* NbMo3Ga2C2 (space group P3m1): r²SCAN interband ε2 (3 eV) 19, interband ε2 (5 eV) 9.5
* orthorhombic Nb$_{10}$Si$_3$B$_3$ (space group Fmm2, orthorhombic): r²SCAN interband ε2 (0.5 eV) 61, interband ε2 (0.75 eV) 51, interband ε2 (1 eV) 42, interband ε2 (1.25 eV) 33, interband ε2 (1.5 eV) 27, interband ε2 (2 eV) 22
* tetragonal La$_2$Pd$_3$ZnAs$_4$ (space group P$\bar{4}$m2, tetragonal): r²SCAN interband ε2 (3 eV) 13, interband ε2 (5 eV) 8.1
* SrZn2In3 (space group C2/m): r²SCAN interband ε2 (3 eV) 14, interband ε2 (5 eV) 3.0
* tetragonal TiTaRh$_2$ (space group P4/mmm, tetragonal): r²SCAN interband ε2 (0.5 eV) 74, interband ε2 (0.75 eV) 31, interband ε2 (1 eV) 21, interband ε2 (1.25 eV) 23, interband ε2 (1.5 eV) 24, interband ε2 (2 eV) 24
* orthorhombic Sc$_3$P$_2$S (space group Immm, orthorhombic): r²SCAN interband ε2 (3 eV) 9.3, interband ε2 (5 eV) 8.1
* CuNbSe2 (space group P21/m): r²SCAN interband ε2 (0.5 eV) 19, interband ε2 (0.75 eV) 9.7, interband ε2 (1 eV) 5.5, interband ε2 (1.25 eV) 6.0, interband ε2 (1.5 eV) 6.6, interband ε2 (2 eV) 6.8
* tetragonal CoRuZnGa (space group I$\bar{4}$m2, tetragonal): r²SCAN interband ε2 (3 eV) 11, interband ε2 (5 eV) 7.2
* tetragonal MoRu$_5$Ga$_4$ (space group P4/mmm, tetragonal): r²SCAN interband ε2 (3 eV) 18, interband ε2 (5 eV) 8.5
* orthorhombic Sc$_3$MgC$_4$ (space group Immm, orthorhombic): r²SCAN interband ε2 (3 eV) 7.1, interband ε2 (5 eV) 9.0
* rhombohedral Ce$_2$Ir$_3$Be (space group R$\bar{3}$m, rhombohedral): r²SCAN interband ε2 (0.5 eV) 61, interband ε2 (0.75 eV) 47, interband ε2 (1 eV) 51, interband ε2 (1.25 eV) 45, interband ε2 (1.5 eV) 42, interband ε2 (2 eV) 31
* Ca6MgGa5 (space group Cmmm): r²SCAN interband ε2 (3 eV) 8.1, interband ε2 (5 eV) 4.2
* GdGa (space group Cmcm): r²SCAN interband ε2 (3 eV) 10, interband ε2 (5 eV) 10
* Zr5ZnSb3 (space group P63/mcm): r²SCAN interband ε2 (3 eV) 13, interband ε2 (5 eV) 12
* tetragonal Sc$_7$Sn$_3$N$_2$ (space group I4/mmm, tetragonal): r²SCAN interband ε2 (3 eV) 11, interband ε2 (5 eV) 8.8
* hexagonal CeAuSb (space group P6$_3$/mmc, hexagonal): r2SCAN+rVV10 interband ε2 (0.5 eV) 8.4, interband ε2 (0.75 eV) 12, interband ε2 (1 eV) 16, interband ε2 (1.25 eV) 19, interband ε2 (1.5 eV) 23, interband ε2 (2 eV) 21